Within HSE06, SnPb3S8 in R-3 is found to have a calculated bandgap energy of 0.94 eV.

Within SOGGA, ReAlPb in No. 107 is found to have a formation energy of 0.35 eV/atom.

Within r²SCAN, GaAl4As4P in No. 119 is found to have an average lattice thermal conductivity at 300 K of 38.19 W/(m·K), a lattice thermal conductivity perpendicular to the c axis at 300 K of 45.52 W/(m·K) and an average lattice thermal conductivity of the isotopically pure crystal at 300 K of 38.50 W/(m·K).

Zr4ZnGa in I422 was studied in HSE06, where its atomic volume equals 20.2 Å^3/atom.

Ti2PtNiCu2Al2 in No. 115 was studied in r²SCAN, where its lattice parameter along the a axis equals 4.222 Å, its c-axis length equals 6.101 Å, its ρ_calc equals 8.100 g/cm3 and its mean nearest-neighbour distance equals 2.583 Å.

Within MACE-MPA-0 (machine-learned potential), RuNi2Si3 in P4/mmm is found to have an atomic volume of 11.6 Å^3/atom.

Within r²SCAN, Mn2Co in No. 164 is found to have a density of states N(E) averaged over approximately EF ± 0.2 eV of 0.958 states/eV per atom, a spin polarization near EF of 20.35 % and a largest atomic spin magnetic moment of 3.773 μ_B.

Within HSE06+D3(BJ), HfMoS3Te in No. 156 is found to have a K0 of 54 GPa.

Within r²SCAN, BeCdZn2S4 in No. 160 is found to have a lattice parameter along the a axis of 3.788 Å, a c-axis length of 37.86 Å, a ρ_calc of 4.029 g/cm3 and a mean nearest-neighbour distance of 2.272 Å.

Within r²SCAN, Ti3SnO8 in No. 21 is found to have an avg. distance from Sn to its 6 NNs of 2.042 Å.

Pb5S2Se3 in No. 139 (+1.5% biaxial strain in the (001) plane) was studied in PET-OMAD-S (machine-learned potential), where its atomic volume equals 28.1 Å^3/atom.

Within GGA-PBEsol, Hf2SnGeO8 in C222 is found to have an electron effective mass of 0.46 m₀.